Computed values

formula & system & method & remark & result \\
\hline
zinc blende Al0.75Sc0.25N with Be on 2.08% of the cation sites and O on 2.08% of the anion sites & stress-free, one quasi-random Al35Sc12BeN47O cell & r2SCAN+rVV10 & not checked against measurements & unit-cell dimension a 4.483 Å \\
rutile TiO$_{2}$ with 2 Y_Ti and 1 V_O per 8-f.u. cell & fully strained (110) epilayer on RuO$_{2}$, lowest-energy configuration sampled, SG Cm, axes as in ideal rutile, a ≤ b & DFT-LDA & not checked against measurements; the rutile cell may be better seen as another phase, as it has trigonal-prismatic sites; the rutile cell is partly reconstructed; for one orientation of the dopants; the film keeps a shear from its dopants' order & length of lattice vector a 4.538 Å; unit cell parameter b 4.816 Å; unit-cell dimension c 3.083 Å \\
B3-type ZnO:Y with cation-site occupancies of 12.5% Y and 6.25% compensating vacancies & unstressed, disorder represented by a single Zn$_{39}$Y$_{6}$O$_{48}$ quasirandom cell & r2SCAN meta-GGA & not checked against measurements & unit-cell dimension a 4.594 Å \\
planar-constrained hexagonal h-ZnO with 8.33% of the cations replaced by Co & unstressed, disorder represented by a single Zn$_{44}$Co$_{4}$O$_{48}$ quasirandom cell & r2SCAN meta-GGA & not checked against measurements & unit-cell dimension a 3.419 Å; cell length c 4.464 Å \\